Calculated properties

| formula | system | functional | minimum adsorbate–surface H–Ta distance [Å] | minimum adsorbate–surface H–Al distance [Å] |
|---|---|---|---|---|
| atomic hydrogen adsorbed on the Al-terminated (110) surface of Al$_3$Ta with 4.3 preadsorbed C$_2$H$_5$ per nm² | 1.4 nm² cell | rev-vdW-DF2 | 1.87 | 1.95 |